First-principles data

Formula & Symmetry & Case & Theory & Average volume per atom [A^3/atom] \\
\hline
Cd-Zr-Mo compound CdZr2Mo & P4/mmm, no. 123 & - & PET-MAD-S 1.6 (machine-learned potential) & 20 \\
ordered ScTa0.5Nb0.5O4 & Pnc2, no. 30 & (001) in-plane biaxial strain of +1.2% & GGA-PBEsol & 12 \\